| Formula | System | Method | Remark | Result |
|---|---|---|---|---|
| gaseous Hf(NHMe)(OMe)3 | name: trimethoxo(methylamido)hafnium | B2GP-PLYP-D3(BJ)//ωB97X-D3(BJ) | not checked against measurements; the ion is at best metastable | EA (adiabatic) -0.62 eV; VDE (anion) 0.39 eV |
| gaseous Si(iBu)F2 | name: difluoro(isobutyl)silicon | B2GP-PLYP-D3(BJ)//ωB97X-D3(BJ) | - | EA (adiabatic) 1.59 eV |
| gaseous TeS2 | name: tellurium disulfide | r²SCAN-D4//ωB97X-D3(BJ) | this method's mean absolute error is over its lab check's limit | EA (adiabatic) 2.63 eV |
| gaseous SiCl2(NH2)2 | name: diaminodichlorosilane | PBE0-D3(BJ)//ωB97X-D3(BJ) | not checked against measurements; the ion is at best metastable | EA (adiabatic) -0.06 eV; VDE (anion) 2.15 eV |